Computed values

Formula, Space group, Theory, Heat of formation [eV atom⁻¹]
InAl4Sb5, No. 8, SevenNet-l3i5 (machine-learned potential), -0.16
GaBNP, No. 156, rev-vdW-DF2, 0.26
SnMgSeTe, R3m, LDA, -0.70
GeSc2Se2Te2, No. 1, PET-OMat-S (machine-learned potential), -0.95